First-principles data

r2SCAN + Boltzmann transport gives fcc Al(111) roughened by 0.25 monolayer of its own atoms on random lattice sites (mean of 2 samples, 111 Å² surface cell) (remark: this method missed its lab check) a drift-momentum loss fraction 1 − p on electron scattering (specular = 0) of 0.763 and a slope of film resistivity versus inverse thickness per surface, thick-film limit of 7.23 μΩ cm nm.